r2SCAN+rVV10 gives the reaction Ti-O + NH3 → Ti-NH2 + H-O of one molecule with one Ti-O bond in amorphous TiO2 (at one 1.82 Å bond picked as typical, with the attacked Ti bonded to 5 O, and the leaving O to 2 Ti at an angle of 146° to the bond, before the molecule comes) (remark: a learned potential made the glass) an atoms-in-molecules (AIM) charge on the Ti undergoing attack of 2.27 e and a partial charge (Bader) on the leaving O of -1.11 e.